When the gas-phase reaction HfI4 + cyclo[OSiH2OSiH2] → Hf(OSiH2OSiH2I)I3 (second reactant: a molecular model of a siloxane ring of two Si; surface modeled: silica) is calculated with ωB97X-D3(BJ) (remark: the new group bends back onto the metal, which a surface may not allow; the bond is only partly broken in the product), the Hf–I distance in the product (broken bond) is 3.12 angstrom, the MBO(Hf···I) for the cleaved bond in the product is 0.32, the Hf-O distance in the product (new bond) is 1.92 angstrom, the Mayer's bond order for the new hafnium-oxygen bond in the reaction product is 1.06, the Si-I distance in the product (new bond) is 2.46 angstrom and the Mayer's bond order for the new silicon-iodine bond in the reaction product is 1.01.
When the gas-phase TS for HfI4 + SiF(OH)(OSiH3)2 → Hf(OSiF(OSiH3)2)I3 + HI (singlet path; second reactant: a molecular model of a silanol beside a fluoride; surface modeled: silica) is calculated with ωB97X-D3(BJ) (remark: another of the model's groups binds in the highest saddle, which may lie too low), the bond-breaking Hf···I distance is 3.01 angstrom, the Hf–I Mayer BO (bond being broken) is 0.54, the bond-breaking H···O distance is 1.46 angstrom, the H–O Mayer BO (bond being broken) is 0.18, the Hf-O distance (forming bond) is 2.12 angstrom and the Mayer's bond order for the nascent hafnium-oxygen bond is 0.65.
When the HfI4 + Si(NH2)3 → HfI3 + SiI(NH2)3 transition state (gas phase) (doublet path; second reactant: a molecular model of a K centre, which is a threefold Si with an unpaired electron; surface modeled: silicon nitride) is calculated with ωB97X-D3(BJ) (remark: another of the model's groups binds in the highest saddle, which may lie too low), the bond-breaking Hf···I distance is 2.93 angstrom, the Hf–I Mayer BO (bond being broken) is 0.51, the Si-I distance (forming bond) is 2.52 angstrom and the Mayer's bond order for the nascent silicon-iodine bond is 0.86.
When the reactant complex of the gas-phase reaction HfI4 + cyclo[NHSiH2NHSiH2] → Hf(NHSiH2NHSiH2I)I3 (singlet; second reactant: a molecular model of a silazane ring of two Si; surface modeled: silicon nitride) is calculated with ωB97X-D3(BJ), the interatomic distance R(Hf-I) for the bond cleaved during the reaction is 2.70 angstrom, the Hf-I MBO (bond broken on reaction) is 1.09, the interatomic distance R(Si-N) for the bond cleaved during the reaction is 1.80 angstrom, the Si-N MBO (bond broken on reaction) is 0.86, the d(Hf–N) for the bond formed by the reaction is 2.31 angstrom and the Mayer bond order of the new Hf–N bond made by the reaction is 0.44.
When gaseous HfI(NMe2)2⁺ (singlet, cation of: bis(dimethylamido)iodohafnium) is calculated with ωB97X-D3(BJ), the hafnium–iodine distance is 2.643 angstrom, the shortest Hf–N bond length (central atom to ligand) is 1.950 angstrom, the longest centre–ligand distance r_max(Hf–N) is 1.963 angstrom, the smallest I–Hf–N valence angle is 111 degrees, the maximum I-Hf-N angle is 114 degrees and the N–Hf–N angle is 111 degrees.
When gaseous HfI(NMe2) (name: (dimethylamido)iodohafnium) is calculated with ωB97X-D3(BJ), the hafnium–iodine distance is 2.667 angstrom, the hafnium–nitrogen distance is 1.988 angstrom and the bond angle ∠(I–Hf–N) is 137 degrees.
When the product-side complex on the gas-phase pathway from HfI4 + Si(NH2)3 to HfI3 + SiI(NH2)3 (doublet; second reactant: a molecular model of a K centre, which is a threefold Si with an unpaired electron; surface modeled: silicon nitride) is calculated with ωB97X-D3(BJ), the interatomic distance R(Hf-I) for the bond cleaved during the reaction is 4.87 angstrom, the Hf-I MBO (bond broken on reaction) is 0.00, the d(Si–I) for the bond formed by the reaction is 2.41 angstrom and the Mayer bond order of the new Si–I bond made by the reaction is 1.20.
We ran ωB97X-D3(BJ) on gaseous HfI3 (name: hafnium triiodide) and found that its Hf–I distance (center to ligand) is 2.650 angstrom and its I–Hf–I angle is 120 degrees.
We ran ωB97X-D3(BJ) on gaseous HfI(NMe2)2⁻ (singlet, anion of: bis(dimethylamido)iodohafnium) and found that its hafnium–iodine distance is 2.776 angstrom, its Hf–N distance (center to ligand) is 2.056 angstrom, its smallest I–Hf–N valence angle is 123 degrees, its maximum I-Hf-N angle is 132 degrees and its N–Hf–N angle is 104 degrees.
When the reactant complex of the gas-phase abstraction HfI4 + SiH3 → HfI3 + SiH3I (doublet) is calculated with ωB97X-D3(BJ), the interatomic distance R(Hf-I) for the bond cleaved during the reaction is 2.66 angstrom, the Hf-I MBO (bond broken on reaction) is 1.16, the d(Si–I) for the bond formed by the reaction is 3.40 angstrom and the Mayer bond order of the new Si–I bond made by the reaction is 0.10.
When the complex formed between HfI4 and Si(OCH3)(OSiH3)3 in the gas phase before they react to yield Hf(CH3O)I3 and SiI(OSiH3)3 (singlet; second reactant: a molecular model of a methoxy group; surface modeled: silica) is calculated with ωB97X-D3(BJ), the interatomic distance R(Hf-I) for the bond cleaved during the reaction is 2.76 angstrom, the Hf-I MBO (bond broken on reaction) is 1.07, the interatomic distance R(Si-O) for the bond cleaved during the reaction is 1.66 angstrom, the Si-O MBO (bond broken on reaction) is 0.99, the d(Hf–O) for the bond formed by the reaction is 2.28 angstrom and the Mayer bond order of the new Hf–O bond made by the reaction is 0.33.
We ran ωB97X-D3(BJ) on the gas-phase reaction HfI4 + Si(NH2)(OSiH3)3 → Hf(NHSi(OSiH3)3)I3 + HI (second reactant: a molecular model of an amino group on oxide; surface modeled: silicon oxynitride) and found that its d(Hf-I) for the reacting bond of reactant 1 is 2.64 angstrom, its Mayer bond index for the Hf-I bond that reacts in the first reactant is 1.26, its Hirshfeld charge of Hf in the first reactant is 0.39 e, its internuclear distance of the reacting H–N bond in the second reactant is 1.01 angstrom and its Mayer bond order of the reacting H-N bond in the second reactant is 0.93.
When the gas-phase reaction HfI4 + cyclo[OSiH2OSiH2OSiH2OSiH2] → Hf(OSiH2OSiH2OSiH2OSiH2I)I3 (second reactant: a molecular model of a siloxane ring of four Si; surface modeled: silica) is calculated with ωB97X-D3(BJ), the d(Hf-I) for the reacting bond of reactant 1 is 2.64 angstrom, the Mayer bond index for the Hf-I bond that reacts in the first reactant is 1.26, the Hirshfeld charge of Hf in the first reactant is 0.39 e, the internuclear distance of the reacting Si–O bond in the second reactant is 1.63 angstrom, the Mayer bond order of the reacting Si-O bond in the second reactant is 1.12 and the Hirshfeld atomic charge of Si at the reaction center in reactant 2 is 0.5 e.
When the transition state of the gas-phase reaction HfI4 + cyclo[NHSiH2NHSiH2] → Hf(cyclo[NSiH2NHSiH2])I3 + HI (singlet path; second reactant: a molecular model of a silazane ring of two Si; surface modeled: silicon nitride) is calculated with ωB97X-D3(BJ), the bond-breaking Hf···I distance is 3.21 angstrom, the Hf–I Mayer BO (bond being broken) is 0.37, the bond-breaking H···N distance is 1.70 angstrom, the H–N Mayer BO (bond being broken) is 0.10, the Hf-N distance (forming bond) is 2.02 angstrom and the Mayer's bond order for the nascent hafnium-nitrogen bond is 1.01.